DFT results

Na2O7P2Pd (space group C2/c); r²SCAN+SOC (remark: The holes are so heavy that they may hop rather than move in bands, which the calculation assumes); undoped Seebeck coefficient at 900 K 37 μV K⁻¹
copper(I) chloride-IV; r²SCAN+SOC (remark: The undoped crystal's own electrons and holes change the coefficient by 10 μV/K or more up to 10¹⁸ per cm³ at 600 K and up to 10¹⁹ at 900 K, and the second set's often at heavier doping and lower temperature too. Those values, of which some even have their sign reversed, hang on the gap, and on giving electrons and holes the same relaxation time. r2SCAN usually makes a gap too narrow. HSE06 gives these bands a gap of 2.13 eV); undoped Seebeck coefficient at 600 K -590 μV K⁻¹; undoped Seebeck coefficient at 900 K -401 μV K⁻¹